Calculated properties

With PBEsol, we obtain for Al_Si in RhSi (Pnma) (remark: not checked against measurements) a formation energy above that of the most favorable Al site, at the Rh-rich extreme where the formation energy of a native defect falls to zero of 0.00 eV, a formation energy above that of the most favorable Al site, at the Si-rich extreme where the formation energy of a native defect falls to zero of 1.20 eV and a formation energy relative to the most stable Al site, at the midpoint of the chemical potential range of 0.00 eV.